First-principles data

- SnGe5Se3Te2S (Cm): PBEsol strong-absorption onset (α = 10 μm⁻¹) 0.862 eV, reflectivity at 589 nm 69.16 %, n(589 nm) 4.711, extinction coefficient k at 589 nm 5.338, n(193 nm) 1.196, extinction coefficient k at 193 nm 2.174
- Ag2Zn2InGaS6 (P1): r2SCAN strong-absorption onset (α = 10 μm⁻¹) 3.080 eV, reflectivity at 589 nm 21.02 %, n(589 nm) 2.677, extinction coefficient k at 589 nm 0.193, n(193 nm) 2.440, extinction coefficient k at 193 nm 1.585
- KAu2AsSe4 (I222): TASK strong-absorption onset (α = 10 μm⁻¹) 2.247 eV, reflectivity at 589 nm 23.65 %, n(589 nm) 2.845, extinction coefficient k at 589 nm 0.349, n(193 nm) 2.027, extinction coefficient k at 193 nm 1.151
- MgO (Fm-3m): PBEsol strong-absorption onset (α = 10 μm⁻¹) 5.399 eV, reflectivity at 589 nm 8.309 %, n(589 nm) 1.810, extinction coefficient k at 589 nm 0.000, n(193 nm) 2.065, extinction coefficient k at 193 nm 0.267 [expt.: refractive index = 1.736 (mean index)]